DFT results

PdSb₃ (Im3̄) was studied in r²SCAN+rVV10, where its permittivity at 633 nm (ε1) equals -1.7 and its permittivity at 633 nm (ε2) equals 27.
Rb2YBiTe4 (P2/m) was studied in r²SCAN shifted to the HSE06 gap with spin–orbit coupling, where its refractive index at long wavelengths equals 2.95, its electronic permittivity equals 8.68, its refractive index at 589 nm equals 3.75, its birefringence at long wavelengths equals 0.388, its birefringence at 589 nm equals 0.978 and its onset of direct absorption at 1 per μm equals 1.58 eV.
Within hybrid DFT (HSE06), Cu₂CdSiSe₄ (Pmn2₁) is found to have a calculated band gap of 1.57 eV.
Within hybrid DFT (HSE06), calcium metasilicate (C2/m) is found to have a calculated least direct gap of 6.69 eV and a calculated band gap with spin-orbit coupling of 6.66 eV.
Fe₂Co₈Ni (C2/m) was studied in DFT (r2SCAN), where its plasma frequency equals 6.45 eV, its rms Fermi velocity equals 5.26 ×10⁵ m/s, its resistivity times mean free path equals 9.02 ×10⁻¹⁶ Ω m², its lowest plasma frequency equals 6.11 eV, its highest plasma frequency equals 7.03 eV and its resistivity times mean free path along best axis equals 6.68 ×10⁻¹⁶ Ω m².
Within hybrid DFT (HSE06), MgMn₂(PO₄)₂ (P1̄) is found to have a calculated band gap of 4.96 eV.
Within r²SCAN+U, vanadium fluorophosphate (P1̄) is found to have an elastic constant (C44) of 61.7 GPa, an elastic constant (C55) of 68.6 GPa, an elastic constant (C66) of 19.2 GPa, an elastic constant (C14) of -9.3 GPa, an elastic constant (C15) of -29.3 GPa and an elastic constant (C16) of 25.4 GPa.
Zr₃PdPt₂In₃ (P6̄2m) was studied in DFT (r2SCAN), where its mean Bader basin volume (Zr) equals 14.7 Å³, its mean Bader basin volume (Pd) equals 20.6 Å³, its mean Bader basin volume (Pt) equals 26.0 Å³ and its mean Bader basin volume (In) equals 19.5 Å³.
Within DFT (r2SCAN), Sc₃HfSi₈ (Pmm2) is found to have an interband ε2 (0.5 eV) of 51, an interband ε2 (0.75 eV) of 34, an interband ε2 (1 eV) of 26, an interband ε2 (1.25 eV) of 24, an interband ε2 (1.5 eV) of 23 and an interband ε2 (2 eV) of 23.
RhPd3Zn4 (Pmmm) was studied in DFT (r2SCAN), where its absorption of a small sphere in water (400 to 700 nm) equals 20 μm²/μm³ and its absorption of a small sphere in water (700 to 1350 nm) equals 6.0 μm²/μm³.
Within DFT (r2SCAN), PuZn2 (Fd-3m) is found to have a bulk modulus of 70 GPa.
Sn₅S₂I₆ (C2/m) was studied in r²SCAN+rVV10, where its energy above hull equals 4 meV/atom, its cohesive energy equals 3.01 eV/atom, its density equals 5.32 g/cm³ and its formation energy with spin-orbit coupling equals -0.511 eV/atom.
HgUBr₆ (P1̄) was studied in r²SCAN+U, where its electron mass (at 19° from b) equals 21 m_e, its electron mass (at 13° from the normal to the bc plane) equals 25 m_e and its electron mass (at 23° from the normal to the ab plane) equals 26 m_e.
Within DFT (r2SCAN), In₈Sb (I4/mmm) is found to have a nearest neighbours (In–In) of 3.11 Å and a nearest neighbours (In–Sb) of 3.14 Å.
SrMgZn₂ (Pnma) was studied in DFT (r2SCAN), where its shear modulus equals 17.8 GPa, its Young's modulus equals 46.2 GPa, its Poisson ratio equals 0.30, its density equals 4.07 g/cm³, its hydrostatic bulk modulus equals 37.6 GPa and its universal anisotropy index equals 0.61.
Within DFT (r2SCAN), Pr3SbO7 (Cmcm) (remark: 4f levels left out) is found to have a gap slope with pressure of 32.9 meV/GPa, a calculated gap slope with log volume of -4.36 eV, a calculated least direct gap slope with log volume of -4.46 eV and a hydrostatic bulk modulus of 133 GPa.